compound & case & theory & remark & result \\
\hline
the reaction cyclo[C(CH2CH3)CH2CH2CH2CH2]* → cyclo[C(CH2CH3)CH2CH2CH2CH]* + H* on Si-terminated CoSi2(111) & - & optB88-vdW//rev-vdW-DF2 & not checked against measurements & Δ$_r$E for separately adsorbed species 0.31 eV \\
bare W(110) & reaction Mo(MeCp)(CO)2(NO) → O* + C8H7MoNO2* (Mo(MeCp)(CO)2(NO) = dicarbonyl(methylcyclopentadienyl)(nitrosyl)molybdenum) at a full inhibitor layer of acetylacetone (enol) (bound by Hacac → C5H7O2* + ½ H2; 2.7 per nm²), less one molecule per cell,, 1.48 nm² cell & optB88-vdW//r²SCAN+rVV10 & not checked against measurements & reaction energy from the separated reactants to the adsorbed products -8.62 eV \\
reaction hfac* → CHC(CF3)O* + CF3CO* on Rh(211) & hfac: hexafluoroacetylacetonate & optB88-vdW//rev-vdW-DF2 & not checked against measurements & Δ$_r$E for separately adsorbed species 0.09 eV \\
the reaction Ir(CH3)F5* + H* → IrF5* + CH4* on Al/Ir-terminated IrAl(110) & - & r²SCAN+rVV10//rev-vdW-DF2 & this method puts whole depositions too far uphill & Δ$_r$E for separately adsorbed species -0.95 eV \\